Computed values

We ran r2SCAN+rVV10 on CsK2VBr8 (P2/m) and found that its V_zz at the Cs nucleus is 3.00 ×10²¹ V/m², its cesium electric field gradient (EFG) asymmetry parameter is 0.16, its magnitude of the Cs quadrupole coupling constant is 0.249 MHz, its highest Cs NQR frequency is 0.053 MHz, its V_zz at the K nucleus is -1.01 ×10²¹ V/m² and its potassium electric field gradient (EFG) asymmetry parameter is 0.25.